DFT results

a free-standing (001) film of 6 cation layers cut from monoclinic (P21/c) ZrO2, with 3 H2O taken up on each face per 27 Å² cell by PBEsol on r2SCAN+rVV10 geometries (remark: not checked against measurements; some molecules are loosely bound and turn easily; sensitive to the arrangement of H) → magnitude of the difference between its faces' vacuum levels 0.97 eV